DFT results

HSE06 predicts that α-GdB3O6 has a computed energy band gap of 7.27 eV.

r2SCAN gives Mg6Cu16Si7 (#225) a crystal density of 5.81 g/cm³, an energy above the convex hull of competing phases of -13 meV/atom, an E_coh per atom of 3.82 eV per atom and a D(E_F) of 0.19 per eV per atom. As measured, it has a density of 5.57 g/cm³ (Th6Mn23 type).

r2SCAN predicts that Ba3In2O5F2 (#139) has an electron effective mass in the lightest direction of 0.28 m0, a largest principal value of the conduction-band effective mass tensor of 1.03 m0, a splitting between the lowest and next conduction bands at the conduction band minimum of 1.26 eV, a closest approach in energy of the next band to the lowest conduction band in the vicinity of the CBM of 1.16 eV, a splitting between the spin-up and spin-down conduction band minima of 0.00 eV and a minimum eigenvalue of the hole effective-mass tensor of 0.55 m0.

r²SCAN+rVV10 predicts that Ca2Zn3Ge (#26) has an enthalpy of formation of -0.46 eV per atom.